Simulation summary

formula  method  Δz of Nb from the topmost clean-surface atoms (positive outward) [angstrom]  off-site displacement of Nb [angstrom]  closest niobium–silicon contact distance [angstrom]  closest niobium–tantalum contact distance [angstrom]  partial charge on Nb from Bader analysis [e]  largest host-lattice atomic displacement u<sub>max</sub> [angstrom]
Nb substituting for one Ta atom at a depth of 0.8 Å in Si-terminated TaSi<sub>2</sub>(10-12)  rev-vdW-DF2  -0.77  0.02  2.56  3.22  0.78  0.02